crystal  space group  system  functional  remark  result  expt.
Pd5Ti3  P4/mmm, #123  at 10 GPa  HSE06  -  electronic DOS in a window of about ±0.2 eV centered on the Fermi energy 0.448 states/eV per atom  -
Cl6InY  C2/m, #12  -  r2SCAN+D3(BJ)  -  volume per atom 28.2 A^3/atom  -
ferroelectric orthorhombic hafnia  -  sheared by +2.25% between the [010] and [001] axes  LAK  -  calculated energy band gap 5.07 eV  unstrained HfO2 (phase not stated): band gap 5.8 eV
Ba2PbMoO6  I4/m  -  HSE06  -  calculated E_g (direct) 2.371 eV  -
Cr2Hf2N7Ti3  R3m, #160  -  r2SCAN+rVV10  -  heat of formation -1.65 eV atom⁻¹  -
YbOCl  R-3m  -2% uniaxial strain along [11-20]  rev-vdW-DF2  4f levels left out  calculated E_g (direct) 4.868 eV  -
S8SnV2W  P2/m, #10  -  LDA  -  total magnetic moment per atom 0.14 Bohr magnetons per atom  -
ordered Cd0.5Zn0.5Te  R3m, #160  under biaxial strain of -3% in the (0001) plane, other dimensions fixed  PET-OMat-S (machine-learned potential)  without LO-TO splitting  highest-frequency Γ mode without LO–TO splitting 178 cm⁻¹  -